Calculated properties

formula  space group  case  theory  result
tetragonal V4LuP2  P4_2/mnm, No. 136  -  PBE  energy of formation -0.77 eV per atom
beta-zirconium molybdate  -  (010)-plane biaxial strain: -3%  vdW-DF-cx  energy relative to the unstrained cell 12.52 meV/atom; mean in-plane stress, positive in tension -4.844 GPa
monoclinic GeSiO4  P2, No. 3  fixed SnSiO4 cell  PBE  mean distance to the nearest neighbour 1.676 Å; mean distance from the Ge site to its 4 nearest neighbours 1.765 Å
trigonal PdCoFe  P3m1, No. 156  under uniaxial strain of -2% in the [0001] direction  AM05  density of states within about 0.2 eV of the Fermi level 1.163 states/eV per atom; mean Fermi velocity 2.447 10⁵ m/s; spin polarisation near the Fermi level -70.91 %; largest spin moment on one atom 2.706 μB